Computed values

When Hf1 In1 Mn4 in F-43m, cubic is calculated with r2SCAN, the mean spins with what they induce (Mn) is 2.99 μB. When Sc4 Ti1 Zn5 in P4/mmm, tetragonal is calculated with r2SCAN, the mean spins with what they induce (Ti) is 1.25 μB.